A Ge atom (in Cl3Ge; bonded to 3 Cl, and to Ni of the surface) of reacted GeCl4 (split into Cl3Ge (on Al and Ni) and Cl (on Al and Ni)) on bare (110) face of NiAl (surface concentration Γ = 1.08 nm⁻²) was studied in r2SCAN ΔSCF on r2SCAN+rVV10 geometries (remark: not checked against measurements; a 3p hole stands in for the 3d one; other products may be lower), where its ΔBE(Ge 3d5/2) vs. Ge bonded to 4 Cl in gas-phase GeCl4, after adding the work function Φ of the adsorbate-free surface equals -4.04 eV, its Ge 3d5/2 BE shift due to initial-state effects, relative to Ge with bonds to 4 Cl in GeCl4 vapor, with the adsorbate-free surface's WF added equals -1.16 eV and its screening contribution to the Ge 3d5/2 binding energy shift with respect to Ge bound to 4 Cl in gaseous GeCl4, with the work function of the adsorbate-free surface added equals -2.88 eV.
A Ge atom (in Br2Ge; bonded to 2 Br, and to 3 Cu of the surface) of reacted GeBr4 (split into Br2Ge (on Cu) and 2 × Br (on Cu)) on Cu(111) (clean surface) (surface concentration Γ = 1.14 nm⁻²) was studied in r2SCAN ΔSCF on r2SCAN+rVV10 geometries (remark: not checked against measurements; a 3p hole stands in for the 3d one; other products may be lower), where its ΔBE(Ge 3d5/2) vs. Ge bonded to 4 Br in gas-phase GeBr4, after adding the work function Φ of the adsorbate-free surface equals -4.46 eV, its Ge 3d5/2 BE shift due to initial-state effects, relative to Ge with bonds to 4 Br in GeBr4 vapor, with the adsorbate-free surface's WF added equals -1.56 eV and its screening contribution to the Ge 3d5/2 binding energy shift with respect to Ge bound to 4 Br in gaseous GeBr4, with the work function of the adsorbate-free surface added equals -2.90 eV.